Simulation summary

crystal, space group, case, theory, remark, work function [eV]
Zr3Ir2PdAl3, -, "(10-10) film, ~12 Å thick, indexed on the ordered crystal's axes, outermost Zr replaced by Ti", DFT (PBEsol), -, 4.3
Sc4Ru3Co(100) surface, "I4/mmm, tetragonal", 6.7-Å-thick slab, r2SCAN meta-GGA, -, 4.1
HfCrFeAl(110) surface, "F-43m, cubic", 6.5-Å-thick slab, r2SCAN meta-GGA, doubtful: the cell isn't fully relaxed, 4.4
Ti13Ni2(110) surface, "P-1, triclinic", 8.3-Å-thick slab, r2SCAN+rVV10, -, 3.7
NbSi2C3(010) surface, "Imm2, orthorhombic", 9.7-Å-thick slab, DFT (PBEsol), -, 5.4
CuFe2S3(010) surface, "Pnma, orthorhombic", 14.4-Å-thick slab, r2SCAN meta-GGA, -, 5.3
Au6Ag5Ge(001) surface, "Immm, orthorhombic", 18.3-Å-thick slab, r2SCAN+SOC, -, 4.6
BaCoSi2, -, "(100) film, ~10 Å thick, indexed on the ordered crystal's axes, outermost Ba replaced by Ca", r2SCAN meta-GGA, -, 3.8
HfTeHI, R3m, "sheet, 3 layers", rVV10, doubtful, 2.8
Ti2PtAl3(010) surface, "Cmmm, orthorhombic", 12.0-Å-thick slab, DFT (PBEsol), -, 4.1
Ta3TiVC5(110) surface, "I4mm, tetragonal", 8.7-Å-thick slab, r2SCAN meta-GGA, -, 3.7
YPd2Si(10-10) surface, "P6_3/mmc, hexagonal", 11.0-Å-thick slab, r2SCAN meta-GGA, -, 3.4
VRu2Zn, Fm-3m, "(110) surface, 4.2 Å film", r2SCAN+SOC, -, 4.8
BaYAg2(110) surface, "P4/mmm, tetragonal", 8.0-Å-thick slab, DFT-LDA, -, 2.0
Mg3Y2Sc, P4/mmm, "(110) surface, 10.4 Å film", mTASK, -, 3.4
Zn7Al(100) surface, "I4/mmm, tetragonal", 3.9-Å-thick slab, HISS, -, 4.1
IrAl3(0001) surface, "P6_3/mmc, hexagonal", 11.6-Å-thick slab, DFT-LDA, -, 3.8
UHg2(10-11) surface, "P6/mmm, hexagonal", 9.8-Å-thick slab, MS-B86bl, -, 3.8
Hf2As(10-10) surface, "P-62m, hexagonal", 12.5-Å-thick slab, r2SCAN meta-GGA, -, 4.0
PtAg(10-11) surface, "R-3m, rhombohedral", 9.6-Å-thick slab, MS-PBEl, -, 4.7
ScZr2In3(100) surface, "Cmmm, orthorhombic", 6.6-Å-thick slab, HSE12+SOC, -, 3.9
Ti3Sb(101) surface, "I4/mcm, tetragonal", 4.6-Å-thick slab, r2SCAN meta-GGA, -, 3.7
TiPt8, I4/mmm, "(100) surface, 16.6 Å film", v2-sregTM, -, 5.2
HfSbS4, -, sheet, DFT (PBEsol), -, 5.9